| crystal | system | method | remark | log10(k_rev/s⁻¹) with zero-point energy correction at 125 °C | log10(k_rev/s⁻¹) with zero-point energy correction at 400 °C |
|---|---|---|---|---|---|
| near-interface V_O, SiO2 on Si-strained Si0.5Ge0.5(001) | 0.9 Å into the Si0.5Ge0.5 from interface 1, total charge 0, reaction: Si-Si + HF → Si-F + H-Si | r2SCAN + transition-state theory with a kT/h prefactor | one path at one site in one model; not checked against measurements | -17.8 | -5.0 |
| near-interface V_O, SiO2 on Si-strained Si0.75Ge0.25(001) | 5.7 Å into the amorphous SiO2 from interface 1, total charge 0, reaction: Si-Si + HF → Si-F + H-Si | r2SCAN+rVV10 + transition-state theory with a kT/h prefactor | one path at one site in one model; not checked against measurements | -32.8 | -13.9 |
| an O vacancy near the interface of amorphous Al2O3 on monolayer MoS2 | 2.1 Å into the amorphous Al2O3 from interface 1, total charge +1, reaction: H in the O vacancy → the vacancy + H on a nearby anion | r2SCAN+rVV10 + transition-state theory with a kT/h prefactor | one path at one site in one model; an end point may not be fully relaxed; may include a change elsewhere in the stack; not checked against measurements | -2.1 | 4.2 |
| O vacancy near the amorphous SiO2/β-Ga2O3(-201) interface | 5.1 Å into the amorphous SiO2 from interface 1, total charge 0, reaction: Si-Si + H2 → Si-H + H-Si | RPBE + transition-state theory with a kT/h prefactor | one path at one site in one model; not checked against measurements | -15.6 | -3.7 |
| near-interface indium dangling bond (backed by two phosphorus atoms and one oxygen atom) in a stack of Al2O3 on indium-terminated InP(001) | 0.4 Å into the InP from interface 2, the lower cation-terminated (001) face of InP against Al2O3, total charge 0, reaction: In-H → H in one of that atom's back bonds | HSE06 + transition-state theory with a kT/h prefactor | one path at one site in one model; the bonds that change differ from those named; the products have a lower arrangement; not checked against measurements | 3.0 | 7.3 |
| an O vacancy near the interface of nitrided SiO2 on the polar faces of 4H-SiC | 0.4 Å into the amorphous SiO2 from interface 1, the Si face, (0001), of 4H-SiC against nitrided SiO2, total charge 0, reaction: Si-Si + NH3 → Si-NH2 + H-Si | RPBE + transition-state theory with a kT/h prefactor | one path at one site in one model; an end point may not be fully relaxed; may include a change elsewhere in the stack; not checked against measurements | -1.1 | 4.8 |
| an N vacancy near the interface of SiO2 on the polar faces of GaN | 3.9 Å into the GaN from interface 1, the Ga face, (0001), of GaN against SiO2, total charge +1, reaction: the N vacancy + H2 → 2 H on its cations | HISS + transition-state theory with a kT/h prefactor | one path at one site in one model; the H2 is bound to the site; the products have a lower arrangement; not checked against measurements | -15.0 | -3.4 |
| O vacancy near the o-HfO2(100)/a-SiO2 interface | 5.0 Å into the amorphous SiO2 from interface 1, total charge 0, reaction: Si-Si + H2O → Si-OH + H-Si | HISS + transition-state theory with a kT/h prefactor | one path at one site in one model; may include a change elsewhere in the stack; the products have a lower arrangement; not checked against measurements | -20.7 | -6.8 |
| In dangling-bond defect (2 As + 2 O backbonds) at the Al2O3/InAs(001) interface with In termination | 1.0 Å into the InAs from interface 1, the upper cation-terminated (001) face of InAs against Al2O3, total charge +1, reaction: In-H + H on an anion → bare In + H2 | r2SCAN + transition-state theory with a kT/h prefactor | one path at one site in one model; may include a change elsewhere in the stack; not checked against measurements | -4.0 | 3.1 |
| near-interface indium dangling bond (backed by two arsenic atoms and one oxygen atom) in a stack of HfO2 on indium-terminated InAs(001) | 0.3 Å into the InAs from interface 1, the upper cation-terminated (001) face of InAs against HfO2, total charge 0, reaction: In• + NH3 → In-NH2 + H | HSE06 + transition-state theory with a kT/h prefactor | one path at one site in one model; the released atom ends up bonded, not free; not checked against measurements | 1.8 | 6.5 |
| near-interface Si dangling bond backed by three Si, Al2O3 on Si(001) | 0.9 Å into the Si from interface 1, the upper (001) face of Si against Al2O3, total charge +1, reaction: Si-H → bare Si + H in a nearby bond | HISS + transition-state theory with a kT/h prefactor | one path at one site in one model; the products have a lower arrangement; the same calculation in HSE06 missed its lab check | 6.2 | 9.2 |
| a regular Si-O bond near the interface of amorphous Al2O3 on amorphous SiO2 | 0.4 Å into the amorphous Al2O3 from interface 1, total charge 0, reaction: Si-O + HF → Si-F + H-O | HSE06 + transition-state theory with a kT/h prefactor | one path at one site in one model; an end point may not be fully relaxed; not checked against measurements | 2.8 | 7.2 |
| germanium dangling bond back-bonded to three oxygen atoms near the interface of GeO2 with Ge(001) | 3.7 Å into the amorphous GeO2 from interface 2, total charge 0, reaction: Ge-H + HCl → Ge-Cl + H2 | r2SCAN + transition-state theory with a kT/h prefactor | one path at one site in one model; an end point may not be fully relaxed; not checked against measurements | -12.1 | -1.7 |
| an O vacancy near the interface of SiO2 on the polar faces of Al0.25Ga0.75N | 3.0 Å into the amorphous SiO2 from interface 1, the metal face, (0001), of Al0.25Ga0.75N against SiO2, total charge 0, reaction: Si-Si + H2O → Si-OH + H-Si | HISS + transition-state theory with a kT/h prefactor | one path at one site in one model; may include a change elsewhere in the stack; more than one step, with one saddle converged; not checked against measurements | -24.1 | -8.7 |
| Si dangling-bond defect with one Si-O and two Si-Si back bonds near the interface between the HfO2/SiO2 gate dielectric and Si(001) (model 2) | 0.5 Å into the Si from interface 1, the upper (001) face of Si against SiO2, total charge -1, reaction: Si-H + H in a bond of the channel → bare Si + H2 | HISS + transition-state theory with a kT/h prefactor | one path at one site in one model; the bonds that change differ from those named; an end point may not be fully relaxed; the products have a lower arrangement; the same calculation in HSE06 missed its lab check | -1.1 | 4.8 |